Calculated properties

Compound; Case; Method; V–O coordination distance for the bound carboxyl group [angstrom]; V–OH distance [angstrom]; Shortest V–OH2 bond length [angstrom]; Maximum V–O(water) bond length [angstrom]
[V(C₂H₅NO₂)(OH)(H₂O)₄]²⁺ complex in water; "octahedral, triplet, ligand bound by 1 carboxyl O, protonated at amine N; ligand, in any protonation state: glycinate"; B3LYP-D4/C-PCM with no outer waters; 1.991; 1.829; 2.092; 2.120